Simulation summary

At the rev-vdW-DF2//r²SCAN+rVV10 level, the reaction GeCl2(g) → GeCl2* (addition to dangling bonds; the Ge atom bridges the two sites) at two neighbouring rebonded atoms at a step's foot (bare Si and bare Si) on otherwise H-covered Si(001)-(2×1) with SB steps (rebonded) (slab model with a 4.73 nm² lateral cell) (remark: not checked against measurements; one of the step's bonds has already formed) shows an adsorption energy before reaction (negative if bound) of -2.53 eV. According to HSE06-D3(BJ)//r²SCAN+rVV10, the etch step (*N)SnF3 + H2O(g) → *NH + SnF3(OH)(g) (H2O breaking the last Sn-N back bond; once the site has reacted with 2 HF; Sn in place of the reacting Si atom; the site also has a dative bond to *NH; the site also has a dative bond to *NH2) on β-Si$_3$N$_4$(0001) with 6.0 × 10¹⁴ NH$_2$/cm² and 6.0 × 10¹⁴ NH/cm² (simulation box with 1.50 nm² in-plane area) (remark: not checked against measurements) has a reactant adsorption energy (negative if bound) of -0.53 eV, a reaction energy from separated reactants to separated products of 1.66 eV, an energy of the separated products relative to the separated reactants for the best site found of 1.51 eV, a reaction energy before product desorption (relative to isolated reactants) of -0.83 eV and an energy required to desorb the volatile reaction product of 2.48 eV. At the HSE06-D3(BJ)//r²SCAN+rVV10 with a ωB97M-V cluster correction level, the etch step (*Ge)2(*GeH)Si(OH) + HBr(g) → (*Ge)2(*GeH)SiBr + H2O(g) (HBr replacing OH) on slab of Si$_{0.5}$Ge$_{0.5}$(100) with OH and H bonded to the Si and Ge atoms of each dimer, respectively, on alternating sides of the row (at the silicon atom that originally has one 1.66 Å Si-O bond and 2.39, 2.39 and 2.46 Å Si-Ge bonds, losing the 1.66 Å bond, 1.22 nm² per cell) (remark: not checked against measurements; one random arrangement of the alloy) shows a reactant adsorption energy (negative if bound) of -0.39 eV, a reaction energy from separated reactants to separated products of -0.32 eV, a reaction energy before product desorption (relative to isolated reactants) of -0.72 eV and an energy required to desorb the volatile reaction product of 0.40 eV. At the rev-vdW-DF2//r²SCAN+rVV10 level, the etch step (*O)3Si(OH) + SF4(g) → (*O)3SiF + SF3(OH)(g) (SF4 replacing OH) on amorphous SiO2 with 4.1 OH per nm² (at a site where one Si atom starts bonded to O at 1.59, O at 1.61, O at 1.64, O at 1.65 Å, 1.45 nm² cell) (remark: not checked against measurements; one patch of a glass that a learned potential made; one site of one small amorphous model; the surface is metastable, as it has a lower form) shows an adsorption energy before reaction (negative if bound) of -0.46 eV, a reaction energy from the separated reactants to the separated products of -0.35 eV, a lowest reaction energy found among the sites, separated reactants to separated products of -0.54 eV and a ΔE from separated reactants to adsorbed products, prior to desorption of -0.54 eV. At the rev-vdW-DF2//r²SCAN+rVV10 level, the ligand transfer F* + GaCl3 → Cl* + GaFCl2, which hands Cl to a top Zr atom (originally bonded to 5 F and 3 O) on fluorinated monoclinic ZrO2(-111), with 18.0 F per nm² (1.33 nm² cell) (remark: not checked against measurements; the starting site has a lower form; the surface is metastable, as it has a lower form) shows an adsorption energy before reaction (negative if bound) of -0.69 eV. According to ωB97M-V//r²SCAN+rVV10, the reaction O-H* + Hf(MeCp)2Me(OMe) → O-Hf(MeCp)2(OMe)* + CH4 (first ligand exchange) on hydroxylated monoclinic HfO2(-111), with 2.3 terminal OH and 2.3 bridging OH per nm² (1.31 nm² cell) (remark: not checked against measurements) has an adsorption energy before reaction (negative if bound) of -1.67 eV and an overall reaction energy at the best site found, separated reactants to separated products of -3.52 eV. According to RPBE//r²SCAN+rVV10, the reaction O-H* + Ti(OiPr)4 → O-Ti(OiPr)3* + iPrOH (first ligand exchange) on hydroxylated bixbyite In2O3(111), with 3.4 bridging OH per nm² (1.78 nm² cell) (remark: not checked against measurements) has an adsorption energy before reaction (negative if bound) of 0.81 eV, a reaction energy from separated reactants to separated products of 0.50 eV, an overall reaction energy at the best site found, separated reactants to separated products of 0.15 eV, an energy of the adsorbed products relative to the separated reactants, before desorption of 0.30 eV and an energy cost of desorbing the gaseous product from the surface of 0.20 eV. According to r²SCAN+rVV10, the reaction N-H* + AlMe2Cl → N-AlMeCl* + CH4 (first ligand exchange) on AlN(10$\bar{1}$0), outermost Al atoms each bonded to one NH$_2$, outermost N atoms each bonded to one H (slab model with a 0.93 nm² lateral cell) (remark: not checked against measurements) has an adsorption energy before reaction (negative if bound) of -1.82 eV, a reaction energy from separated reactants to separated products of -2.64 eV, an overall reaction energy at the best site found, separated reactants to separated products of -2.87 eV, an energy of the adsorbed products relative to the separated reactants, before desorption of -2.76 eV and an energy cost of desorbing the gaseous product from the surface of 0.12 eV. According to rev-vdW-DF2//r²SCAN+rVV10, the etch step HBr(g) → Br (on 3 Mo) + H (on 1 O) (HBr splitting its H-Br bond, starting over Mo and O) on Mo(110), with half a layer of O in threefold hollows (2×1) (periodic surface cell, 1.12 nm² in area) (remark: not checked against measurements) has an adsorption energy before reaction (negative if bound) of -0.41 eV and a reaction energy with the separated reactants as the zero of energy of -1.43 eV. At the ωB97M-V//r²SCAN+rVV10 level, the ligand transfer F* + HCOOH → HCOO* + HF, which hands HCOO to the added Al atom (originally bonded to 5 F) on α-AlF3(01-12) with one added AlF3 unit (1.92 nm² cell) (remark: not checked against measurements) shows an adsorption energy before reaction (negative if bound) of -2.09 eV, a ΔE from separated reactants to adsorbed products, prior to desorption of -0.96 eV and a net reaction energy including product desorption, relative to the separated reactants, for the lowest-energy surface form found of -0.28 eV. According to r²SCAN+rVV10, the reaction SiHCl3(g) + H* → SiHCl2* + HCl(g) (exchange with a surface group; the two bonds swap partners) at a surface Ge atom on Ge(111) surface covered with adsorbed hydrogen (slab model with a 1.25 nm² lateral cell) (remark: not checked against measurements) has an adsorption energy before reaction (negative if bound) of -0.24 eV, a reaction energy from separated reactants to separated products of 0.48 eV, an energy of the adsorbed products relative to the separated reactants, before desorption of 0.28 eV and an energy cost of desorbing the gaseous product from the surface of 0.20 eV. At the ωB97M-V//r²SCAN+rVV10 level, the reaction SiH2(g) + H* → SiH3* (insertion in a surface bond) at a surface C atom on H-covered 4H-SiC(000-1) (0.98 nm² cell) (remark: not checked against measurements; a structure isn't fully relaxed) shows an adsorption energy before reaction (negative if bound) of -0.35 eV and a reaction energy with the separated reactants as the zero of energy, to the product of -2.82 eV.